Computed values

Rb$_2$Li$_4$PSb [No. 25] was studied in HSE06, where its lowest optical phonon at the zone centre (negative if imaginary) equals 38.03 cm⁻¹.

Within PET-MAD-S 1.6 (machine-learned potential), PbS (lead sulfide) [No. 160] is found to have a lowest optical phonon at the zone centre (negative if imaginary) of 38.10 cm⁻¹.

Within r2SCAN, Ru$_3$Zn [No. 187] is found to have a lowest optical phonon at the zone centre (negative if imaginary) of 96.67 cm⁻¹.

Ca2AuCu [P4/mmm] was studied in HISS+SOC, where its lowest optical phonon at the zone centre (negative if imaginary) equals 30.45 cm⁻¹.

ZrTiAl6 [P4/mmm] was studied in MACE-MPA-0 (machine-learned potential), where its lowest optical phonon at the zone centre (negative if imaginary) equals 138.1 cm⁻¹.

Within r2SCAN, Ag$_2$Na$_3$H$_5$ [No. 12] (in the K$_2$Na$_3$H$_5$ lattice) is found to have a lowest optical phonon at the zone centre (negative if imaginary) of -578.8 cm⁻¹, a mean electronic relative permittivity of 4.310 and a long-wavelength refractive index (mean over directions) of 2.076.

As4Se3Te3 [Cm] (-3% biaxial strain in the (100) plane) was studied in PET-OMAD-S+D3(BJ) (machine-learned potential), where its lowest optical phonon at the zone centre (negative if imaginary) equals 43.87 cm⁻¹.

Within r2SCAN, Sn$_3$Ge$_2$Si$_3$ [No. 156] is found to have a lowest optical phonon at the zone centre (negative if imaginary) of 36.49 cm⁻¹.